GGA-PBEsol predicts that a single Ru adatom on Cu(111) with Mn in a quarter of its top layer (remark: functionals disagree on its spin; the added element's arrangement is assumed) has a dTS(ad–Cu), shortest, lowest-barrier hop of 2.35 Å, a zTS − z_top(clean) for the lowest-barrier hop of 1.64 Å, a Bader charge in the transition state (TS) of the easiest hop of -0.12 e and a size of the adatom's Hirshfeld spin moment at the activated state of the easiest hop of 1.92 Bohr magnetons.